compound; symmetry; system; method; result
tetragonal Zr2CrB2; P4/mbm; no spin; DFT-PBEsol; density of states within about 0.2 eV of the Fermi energy 0.711 states/eV per atom
tetragonal InGeSbTe4; I-4m2; on the lattice of GaGeSbTe4; DFT-r2SCAN; density of states within about 0.2 eV of the Fermi energy 0.314 states/eV per atom
cubic TiC (titanium(IV) carbide); Fm-3m; on the lattice of HfC; PW91+SOC; "density of states within about 0.2 eV of the Fermi energy 0.168 states/eV per atom; average Fermi velocity 5.320 10⁵ m/s"
HfTaSe2Te2; -; sheet, +4% uniaxial strain along a shortest lattice vector; WC; density of states within about 0.2 eV of the Fermi energy 0.479 states/eV per atom